Calculated properties

Within PBE, CaMo2B6 (R-3m) is found to have a net magnetic moment μ of 0.00 μ_B/atom. Within r²SCAN+rVV10, Si4B2O11 (C2) is found to have a net magnetic moment μ of 0.00 μ_B/atom. Within rev-vdW-DF2, GeAsF7 (No. 160) is found to have a net magnetic moment μ of 0.00 μ_B/atom. Within r2SCAN, MnPdGa4 (No. 125) is found to have a net magnetic moment μ of 0.00 μ_B/atom. K3Cu4S8 (No. 44) was studied in r2SCAN, where its net magnetic moment μ equals 0.00 μ_B/atom. Within r2SCAN, CsGdAlCl7 (R-3) is found to have a net magnetic moment μ of 0.00 μ_B/atom. cubic perovskite CsSrF3 was studied in PBE, where its net magnetic moment μ equals 0.00 μ_B/atom. Hf2Ir5Cu (No. 123) was studied in PBE, where its net magnetic moment μ equals 0.00 μ_B/atom. Within r2SCAN, IrAlSi (No. 12) is found to have a net magnetic moment μ of 0.00 μ_B/atom. Within r2SCAN, Tl2Hg3Te4 (No. 15) is found to have a net magnetic moment μ of 0.00 μ_B/atom. cubic perovskite CsAuBr3 was studied in r2SCAN, where its net magnetic moment μ equals 0.00 μ_B/atom. Within PBE, Mg3N2 (No. 167) is found to have a net magnetic moment μ of 0.00 μ_B/atom. GeCl (P-3m1) was studied in r²SCAN+rVV10, where its net magnetic moment μ equals 0.00 μ_B/atom. Within r2SCAN, KCrP2S7 (No. 5) is found to have a net magnetic moment μ of 0.00 μ_B/atom. Within r2SCAN, AgI (No. 225) is found to have a net magnetic moment μ of 0.00 μ_B/atom. Mn4FeRu (No. 65) was studied in r2SCAN (remark: the magnetic order is undecided), where its net magnetic moment μ equals 0.00 μ_B/atom. LiTi2O4 (No. 44) was studied in r2SCAN, where its net magnetic moment μ equals 0.00 μ_B/atom. Tl2Pb3Se4 (No. 12) was studied in r²SCAN+rVV10, where its net magnetic moment μ equals 0.00 μ_B/atom. Within PBE, LaCrO4 (I41/amd) is found to have a net magnetic moment μ of 0.17 μ_B/atom. La2AgO4 (No. 139) was studied in r2SCAN, where its net magnetic moment μ equals 0.00 μ_B/atom. Within r2SCAN, CsSbBr6 (R-3) is found to have a net magnetic moment μ of 0.00 μ_B/atom. Within r²SCAN+U, SrLaFe2O6 (No. 12) (remark: the magnetic order is undecided) is found to have a net magnetic moment μ of 0.40 μ_B/atom. U3Ir2Si4 (No. 12) was studied in r2SCAN, where its net magnetic moment μ equals 0.00 μ_B/atom. Mn2Nb(CN)8 (No. 89) was studied in r2SCAN, where its net magnetic moment μ equals 0.47 μ_B/atom. Within r2SCAN, K2SrCdSb2 (Pmc21) is found to have a net magnetic moment μ of 0.00 μ_B/atom. Within r²SCAN+U, Fe3SbO6 (No. 1) is found to have a net magnetic moment μ of 0.30 μ_B/atom. Within r²SCAN+rVV10, CeAgPO (No. 166) is found to have a net magnetic moment μ of 0.00 μ_B/atom. Ag2PdF6 (No. 162) was studied in r2SCAN, where its net magnetic moment μ equals 0.00 μ_B/atom. Within r2SCAN, LuThPt2 (No. 2) is found to have a net magnetic moment μ of 0.00 μ_B/atom. KLiZrF6 (No. 71) was studied in r2SCAN, where its net magnetic moment μ equals 0.00 μ_B/atom. Within PBE, Zr2Fe3Si (No. 194) is found to have a net magnetic moment μ of 0.66 μ_B/atom. Li2MgGe (No. 166) was studied in r2SCAN, where its net magnetic moment μ equals 0.00 μ_B/atom.